one-shot HSE06 on r²SCAN+rVV10 orbitals and geometries gives a free-standing (110) film of 6 cation layers cut from polar orthorhombic (Pca21) ZrO2 (polar axis c, bare) (remark: this method missed its lab check; the k-mesh can miss a band edge) an E_vac − E_VBM(bulk) averaged over both surfaces of 6.86 eV.
optB88-vdW//rev-vdW-DF2 gives *CH2NH2 → *CH2 + *NH2 on the Si-terminated (111) facet of C54-TiSi2 (remark: the same calculation in rev-vdW-DF2 missed its lab check) an activation energy from the adsorbed reactant of 1.19 eV.
PBEsol ΔSCF on HSE06 geometries gives an O atom (bonded to 3 Al at 1.78 to 1.82 Å; 2.9 Å from the defect's centre; 1.5 Å into the amorphous Al2O3 from the interface) at an O vacancy with added N (charge 0; spin moment 1 μB; 0.6 Å into the amorphous InGaZnO4 from the interface) in a stack of amorphous Al2O3 film on amorphous InGaZnO4 (remark: atoms' shifts narrowly missed their lab check; one small model of the interface; the mean of any spin-split line) a defect-induced shift in the O 1s binding energy of the same atom of -0.11 eV.
LAK on r²SCAN geometries predicts that an In atom (bonded to 6 O; 3.87 Å from the defect) at an O vacancy holding two H (charge +2; as one H on metal and a hydroxyl; the missing O was bonded to 1 Ga and 3 Zn; nearest metals Ga at 1.7 Å, Zn at 2.1 Å, Zn at 2.2 Å, Zn at 2.7 Å and Ga at 3.0 Å) in non-crystalline In–Ga–Zn oxide with [In]:[Ga]:[Zn] = 1:3:2 (remark: such values missed their lab check, which had only other elements; a learned potential made the glass; includes a lasting rearrangement of the glass) has a ¹¹⁵In C_Q of 264 MHz.
r²SCAN gives cation-codoped polar orthorhombic HfO2 containing La (6.25% of cation sites) and Nb (6.25% of cation sites) (no applied stress, one quasirandom Hf28La2Nb2O64 supercell, single-domain homogeneous reversal, Pbcm-mediated, O crossing from one side of the cation planes to the other) (remark: not checked against measurements) a polarization switching barrier of 158.6 meV per formula unit, an energy difference between the reversed and initial states at fixed dopant positions of 2.5 meV per formula unit and a switched charge density along c divided by two (P_s) of 69.7 μC/cm².
ωB97M-V/C-PCM//B3LYP-D4 predicts that In–P bond scission in InCl2(H2O)-PH2, a molecular model of InP, via acidic hydrolysis with H3O⁺ in water (3 additional explicit water molecules, 1 M etchant, hydrolysis) (remark: this method missed its lab check; includes the metal's uptake of water; the metal may hold too few waters) has a relative Gibbs energy of the pre-reactive complex (25 °C, separated reactants as zero) of 30.6 kJ mol⁻¹, a G_rel of the first TS (H transfer) at 25 °C, referenced to the free reactants of 77.9 kJ mol⁻¹, a Gibbs free energy of the intermediate (bond intact, no new ligand other than water on the metal) relative to the separated reactants at 25 °C of -9.4 kJ mol⁻¹, a ΔG‡(TS2) with respect to the separated reactants for In–P bond scission at 25 °C of 15.3 kJ mol⁻¹ and a ΔG(separated reactants → product complex) at 25 °C of -1.4 kJ mol⁻¹.
DD-RSH-CAM + a hydrogenic model with r²SCAN's band mass gives the N(C) defect in 4H-silicon carbide in P63mc (at the 2b Wyckoff position with 4 Si nearest neighbours, average distance 1.88 Å) (remark: this method missed its lab check) a trap level E_t − E_v (+/0) of 3.29 eV and a donor ionization energy (+/0) of 0.05 eV. Measurements on SiC (4H, P63mc) find a defect level below the conduction band of 40 meV (single crystal, for N, donor, hexagonal site, Nd 1.9e17 cm-3, photoconductivity onset) and a defect level below the conduction band of 50 meV (for N, donor, hexagonal site).
rev-vdW-DF2//r²SCAN+rVV10 gives the reaction SiPh(OMe)3 → C9H13O3Si* + H* (by C-H scission; SiPh(OMe)3 = trimethoxy(phenyl)silane) on Cu(111) (clean surface) (in-plane cell area 1.48 nm²) (remark: r2SCAN+rVV10 missed its lab check on barriers) a transition-state energy relative to the adsorbed state of 1.40 eV and a transition-state energy referenced to the reactants at infinite separation of 0.56 eV.
RPA on r²SCAN's orbitals gives an extra Cu atom in amorphous Si2N2O (charge +1, mean over cells) (remark: not checked against measurements; a learned potential made the glass; the guest binds to a flaw of the glass in some cells; from 1 of 3 cells) a shift relative to r2SCAN in the migration barrier over 10 Å from the lowest site of -0.13 eV.
LAK on r²SCAN geometries gives an O atom (neighbours Ga at 1.85 Å (which has 4 O), Ga at 1.90 Å (3 O), Zn at 1.91 Å (3 O); 2.63 Å from the defect) at an O vacancy holding one H (charge 0; as H on metal; the missing O was bonded to 1 Ga and 3 Zn; nearest metals Zn at 1.7 Å, Ga at 1.8 Å, Zn at 2.0 Å, In at 3.2 Å and Ga at 3.5 Å) in amorphous In-Ga-Zn oxide (In:Ga:Zn = 3:2:1) (remark: a learned potential made the glass; this form is never the stable one in HSE06) a s-orbital spin population in the atom's PAW sphere of 0.005 electrons and a l = 1 projected spin population in the atom's PAW augmentation sphere of 0.061 electrons.
PBE0-D3(BJ)//ωB97X-D3(BJ) gives the gas-phase bond fission of ClOF yielding ClO + F (remark: not checked against measurements) a dissociation energy at 0 K of 1.51 eV.
ωB97M(2)//PBE0-D3(BJ) predicts that the gas-phase reaction P(NMe2)3 → PH(NMe2)2 + MeN=CH2 (remark: not checked against measurements) has a single-step enthalpy barrier at 298 K of 271.7 kJ mol⁻¹.
r²SCAN+rVV10 predicts that COS(ads) on a-Al2O3, OH site density 7.2 /nm² (molecularly adsorbed at 0.90 per nm²) (remark: one small patch, and a learned potential made the glass; the surface is metastable, as it has a lower form) has a closest H···O hydrogen-bonding contact, surface O-H as donor of 2.22 Å, a largest Δd(S-C) on adsorption of 0.002 Å and a largest Δd(C-O) on adsorption of 0.000 Å.
r²SCAN+rVV10 gives the reaction Si-O + HBr → Si-Br + H-O of one molecule with one Si-O bond in amorphous-phase SiO2 (a single typical 1.6 Å bond between the attacked Si (bound to 4 O) and the leaving O (bound to 2 Si, bond angle 165°)) (remark: a learned potential made the glass) a zero-point shift in the energy of the molecular precursor state at the bond (free gas and empty glass as reference) of 0.04 eV.
PBEsol ΔSCF on r²SCAN+rVV10 geometries predicts that a Ga atom (in C2H5Ga; bonded to C, and to 3 Ru of the surface) of reacted GaEt3 (split into C2H5Ga (on Ru) and 2 × C2H5 (on Ru)) on bare Ru(0001) slab (adsorbate coverage of 0.99 per nm²) (remark: not checked against measurements; other products may be lower) has a core-level Ga 2p3/2 binding-energy shift (relative to Ga bonded to 3 C in gaseous GaEt3, after adding the adsorbate-free surface's work function) of -1.54 eV.
HSE06 (relaxed in HSE06) gives a single N-for-O substitution in an amorphous oxide with cation composition In:Ga:Zn = 4:2:3 (O site, original bond lengths 1.85 Å (Ga), 2.09 Å (In), 2.14 Å (In)) (remark: a learned potential made the glass; not checked against measurements, and a related check on crystals missed; one site in one model) a donor ionization energy (+/0) of 1.17 eV and a trap level E_t − E_v (+/0) of 1.10 eV.